Relaxed structures from a DFT study of these cases:
- solid Cd(C6H16N2)(hfac)2 (C6H16N2 has SMILES CCN(CC)CCN); molecular crystal, an ordered model of a disordered crystal
- gaseous Cd(C6H16N2)(hfac)2 (C6H16N2 has SMILES CCN(CC)CCN); an ordered model of a disordered crystal

They can include metastable forms, forms that only their symmetry keeps from distorting, and reference structures, such as a clean host or a free molecule. Many lattices were held, and may come from another functional.

The crystal (CdC16H18N2O4F12), relaxed in rev-vdW-DF2 with the lattice free:
{"group": "Pbca", "cell": {"a": 11.09, "b": 27.558, "c": 14.888}, "sites": [["C", "8c", 0.0112, 0.6464, 0.6723], ["C", "8c", 0.0274, 0.6813, 0.3515], ["C", "8c", 0.0408, 0.0741, 0.2031], ["C", "8c", 0.0426, 0.6911, 0.7303], ["C", "8c", 0.0653, 0.1538, 0.4522], ["C", "8c", 0.0905, 0.7162, 0.4153], ["C", "8c", 0.0962, 0.1218, 0.8069], ["C", "8c", 0.1187, 0.1158, 0.1685], ["C", "8c", 0.128, 0.0811, 0.5432], ["C", "8c", 0.1346, 0.0026, 0.6261], ["C", "8c", 0.1384, 0.0819, 0.8559], ["C", "8c", 0.146, 0.1728, 0.0444], ["C", "8c", 0.1606, 0.115, 0.4774], ["C", "8c", 0.1996, 0.0414, 0.5685], ["C", "8c", 0.2284, 0.2087, 0.0932], ["C", "8c", 0.2341, 0.5629, 0.8331], ["Cd", "8c", 0.06, 0.5901, 0.4858], ["F", "8c", 0.0168, 0.1436, 0.3695], ["F", "8c", 0.0283, 0.6567, 0.9889], ["F", "8c", 0.0286, 0.1961, 0.6957], ["F", "8c", 0.0299, 0.7325, 0.6804], ["F", "8c", 0.0544, 0.0219, 0.6861], ["F", "8c", 0.0718, 0.5287, 0.0726], ["F", "8c", 0.1158, 0.1987, 0.4468], ["F", "8c", 0.1525, 0.5857, 0.8879], ["F", "8c", 0.1592, 0.6894, 0.7591], ["F", "8c", 0.1987, 0.5714, 0.7469], ["F", "8c", 0.2137, 0.5247, 0.1746], ["F", "8c", 0.2241, 0.5144, 0.8482], ["H", "8c", 0.0228, 0.2016, 0.2007], ["H", "8c", 0.0288, 0.7439, 0.442], ["H", "8c", 0.0388, 0.0841, 0.5728], ["H", "8c", 0.0428, 0.5879, 0.2662], ["H", "8c", 0.0592, 0.5174, 0.3536], ["H", "8c", 0.0794, 0.0208, 0.1071], ["H", "8c", 0.0913, 0.0549, 0.2562], ["H", "8c", 0.0955, 0.6592, 0.3165], ["H", "8c", 0.096, 0.1916, 0.9908], ["H", "8c", 0.1321, 0.6968, 0.472], ["H", "8c", 0.1505, 0.135, 0.7512], ["H", "8c", 0.1508, 0.1373, 0.2264], ["H", "8c", 0.1629, 0.7352, 0.379], ["H", "8c", 0.1779, 0.2388, 0.1239], ["H", "8c", 0.1986, 0.1005, 0.1348], ["H", "8c", 0.2009, 0.1445, 0.0119], ["H", "8c", 0.2082, 0.7245, 0.0446], ["H", "8c", 0.2175, 0.691, 0.1459], ["N", "8c", 0.0071, 0.0414, 0.1286], ["N", "8c", 0.0563, 0.1472, 0.1022], ["O", "8c", 0.0866, 0.6387, 0.6102], ["O", "8c", 0.0898, 0.0597, 0.9208], ["O", "8c", 0.1927, 0.5316, 0.5481], ["O", "8c", 0.2436, 0.6176, 0.4315]]}

A free molecule (16 C, 1 Cd, 12 F, 18 H, 2 N and 4 O atoms), relaxed in rev-vdW-DF2:
53
pbc="F F F"
H -0.857 3.144 -3.648
H 2.053 2.153 3.326
H -2.288 -2.92 2.545
H -1.061 -2.646 3.795
H -0.765 -3.845 2.523
H -3.106 -0.796 1.421
H -3.828 -0.814 -0.202
H -2.389 0.176 0.11
H 1.08 -3.955 -1.759
H -0.217 -2.805 -2.154
H -0.989 -0.775 2.154
H 0.526 -1.682 2.156
H -1.966 -1.986 -1.179
H -2.487 -2.916 0.244
H -0.448 -4.016 0.085
H 1.029 -3.188 0.632
H 2.467 -2.052 -1.164
H 1.76 -1.654 -2.608
F -2.721 0.107 -4.444
F -3.621 0.99 -2.643
F -2.931 2.286 -4.277
F 2.675 3.438 -3.675
F 0.876 4.688 -3.5
F 2.124 4.312 -1.735
F -1.471 2.635 3.195
F -0.678 4.092 1.752
F 0.384 3.725 3.637
F 4.834 0.122 1.934
F 3.604 -1.038 3.337
F 4.063 1.07 3.756
O -1.003 0.119 -2.246
O 1.485 1.647 -1.802
O -0.197 1.505 0.949
O 2.278 -0.209 0.983
C -0.46 2.324 -3.057
C 1.687 1.605 2.462
C -1.254 1.182 -2.891
C 0.833 2.456 -2.52
C 0.443 1.985 1.929
C 2.476 0.553 1.973
C -2.64 1.157 -3.576
C 1.623 3.742 -2.861
C -0.324 3.126 2.639
C 3.759 0.194 2.76
C -1.205 -2.858 2.725
C -2.875 -0.782 0.346
C 0.629 -2.989 -1.474
C -0.544 -1.75 1.905
C -2.019 -1.966 -0.082
C 0.148 -3.09 -0.026
N 1.572 -1.862 -1.625
N -0.62 -1.908 0.425
Cd 0.558 -0.029 -0.551

A free molecule (16 C, 1 Cd, 12 F, 18 H, 2 N and 4 O atoms), relaxed in rev-vdW-DF2:
53
pbc="F F F"
H -2.224 -2.113 -3.94
H -2.885 1.045 3.316
H 3.507 -0.788 2.706
H 2.652 0.174 3.925
H 3.629 0.99 2.691
H 1.998 -2.497 1.522
H 2.413 -3.133 -0.083
H 0.87 -2.292 0.156
H 3.075 2.659 -1.618
H 2.657 0.982 -2.03
H 1.02 -0.617 2.224
H 1.133 1.145 2.225
H 2.668 -0.941 -1.049
H 3.668 -0.992 0.421
H 3.737 1.329 0.26
H 2.307 2.274 0.74
H 0.723 3.03 -1.125
H 0.759 2.227 -2.573
F 0.828 -3.732 -2.765
F -0.472 -3.549 -4.524
F 1.389 -2.387 -4.411
F -4.045 0.92 -3.926
F -4.388 -1.25 -3.917
F -4.761 -0.073 -2.101
F -1.725 -2.283 3.421
F -3.372 -2.388 1.968
F -3.563 -1.124 3.75
F -2.405 4.314 1.695
F -0.74 3.919 3.075
F -2.787 3.343 3.626
O 0.404 -1.038 -2.188
O -2.098 0.507 -1.876
O -1.338 -0.819 1.021
O -0.864 2.149 0.905
C -1.724 -1.444 -3.245
C -2.237 0.909 2.454
C -0.371 -1.674 -2.962
C -2.464 -0.381 -2.697
C -2.033 -0.401 1.992
C -1.643 2.052 1.897
C 0.333 -2.849 -3.679
C -3.929 -0.208 -3.166
C -2.694 -1.551 2.792
C -1.913 3.412 2.585
C 2.947 0.145 2.866
C 1.932 -2.296 0.443
C 2.406 1.82 -1.362
C 1.692 0.223 1.998
C 2.624 -0.999 0.048
C 2.648 1.442 0.1
N 0.983 2.15 -1.58
N 1.922 0.224 0.525
Cd -0.25 0.434 -0.533
